We ran r2SCAN on the (20-1) surface plane of Pd2Th5 [C2/c] and found that its work function is 3.40 eV. We ran r2SCAN on the (10-17) surface plane of CeSiO [R-3m] and found that its work function is 3.04 eV.